Simulation summary

Compound  Space group  System  Method  Remark  Result  experiment
ScIn3O6  Cm  -  GGA-PBEsol  -  reciprocal of the direction-averaged inverse hole effective mass 2.250 m_e  -
ordered TiGe$_{0.5}$Si$_{1.5}$  C2  -  LDA  -  ΔH$_{f}$ -0.61 eV/atom  -
copper monoxide (CuO)  P4$_{2}$/mmc  under uniaxial strain of +2% in the [110] direction, other dimensions fixed  PET-MAD-S 1.6 (machine-learned potential)  -  lowest optical phonon frequency at Γ (imaginary shown as negative) 171.7 cm⁻¹  -
TiMo$_{2}$Si$_{2}$C$_{5}$  R3m  -  GGA-PBE  -  lattice constant a 3.178 Å; lattice parameter c 40.89 Å; D$_{calc}$ 4.960 g/cm³; mean distance to the closest neighbouring atom 1.946 Å  -
La$_{2}$TiBiO$_{6}$  P4/mmm  -  GGA-PBE  -  maximum site-projected spin moment 0.179 μ_B  -
Eu2Cd6Al3  R-3c  -  PBE+U  -  lattice constant a 8.993 Å; lattice parameter c 22.68 Å  -
NiAgCu$_{2}$  R3m  -  GGA-PBE  -  electronic density of states near the Fermi level (within about 0.2 eV) 0.571 states/eV per atom; avg. Fermi velocity v$_{F}$ 5.170 10⁵ m/s  -
CsCl-type ScAg  -  -  GGA-PBEsol  -  electronic density of states near the Fermi level (within about 0.2 eV) 0.841 states/eV per atom; avg. Fermi velocity v$_{F}$ 4.430 10⁵ m/s; temperature of fusion (T$_{fus}$) 1517 K  melting point 1503 K (B2)
Na6SiTe  P-6m2  -  WC  -  electronic density of states near the Fermi level (within about 0.2 eV) 0.224 states/eV per atom  -
ordered Sn$_{0.25}$Ge$_{0.625}$Si$_{0.125}$  P3m1  -1.6% isotropic strain within the (0001) plane  PBE0  -  calculated band gap 0.00 eV  -
TaMo  R$\bar{3}$m  -  WC  -  electronic density of states near the Fermi level (within about 0.2 eV) 0.924 states/eV per atom; avg. Fermi velocity v$_{F}$ 5.796 10⁵ m/s  -
Li$_{2}$TaNbO$_{6}$  Amm2  +1.5% isotropic strain within the (100) plane  GGA-PBE  -  lattice constant a 5.633 Å; lattice parameter b 6.735 Å; lattice parameter c 7.748 Å; D$_{calc}$ 4.336 g/cm³; mean distance to the closest neighbouring atom 1.917 Å; distance from lithium to the closest atom in its first coordination shell 2.003 Å  -
LuMn$_{6}$Sn$_{4}$Ge$_{2}$  P6/mmm  -  GGA-PBEsol  -  magnetic moment 0.94 μB per atom  -
ordered Sr$_{0.5}$Ca$_{0.5}$O  R$\bar{3}$m  -  SevenNet-l3i5 (machine-learned potential)  -  bulk modulus K 90 GPa  -
Cs2Au2I3Cl3  Fmm2  -  PET-OMAD-S+D3(BJ) (machine-learned potential)  -  cell volume per atom 32.2 Å^3/atom  -
AuCuNiSn  Pmn2$_{1}$  under uniaxial strain of +1% in the [001] direction  LDA  -  electronic density of states near the Fermi level (within about 0.2 eV) 0.463 states/eV per atom  -
LiBaP  P$\bar{6}$2m  +2.4% biaxial strain parallel to (0001), zero out-of-plane strain  GGA-PBEsol  -  lowest optical phonon frequency at Γ (imaginary shown as negative) 65.01 cm⁻¹  -
Cd2OTe  P3m1  -  RPBE  -  cell volume per atom 26.3 Å^3/atom  -
LiZn$_{3}$B  P6/mmm  at a pressure of 12 GPa  PW91  doubtful  electronic density of states near the Fermi level (within about 0.2 eV) 0.222 states/eV per atom  -
TaCuAl$_{10}$  R$\bar{3}$  -  LDA  -  electronic density of states near the Fermi level (within about 0.4 eV) 0.426 states/eV per atom  -
rhenium ditelluride (ReTe$_{2}$)  P6$_{3}$/mmc  -  rev-vdW-DF2  -  cell volume per atom 26.1 Å^3/atom  -
CuZnSn2O6  R3  -  HSE  -  calculated band gap 0.00 eV  -
MnAl$_{2}$B$_{6}$  R$\bar{3}$m  -  r²SCAN  doubtful  cell volume per atom 8.4 Å^3/atom  -
Mg$_{2}$HfSiO$_{6}$  Cc  -  GGA-PBEsol  -  m$_{e}$* 0.44 m_e  -